Simulation summary

| Crystal | Space group | Functional | Result |
|---|---|---|---|
| ZnAg2Cu | P4mm, no. 99 | r2SCAN | mean Bader basin volume (Cu) 12.7 Å³; mean Bader basin volume (Ag) 17.1 Å³; mean Bader basin volume (Zn) 12.7 Å³ |
| Ni4Rh3Cu | I4/mmm | r2SCAN | reflectance (450 nm) 70 %; reflectance (550 nm) 71 %; reflectance (633 nm) 72 %; reflectance (650 nm) 72 % |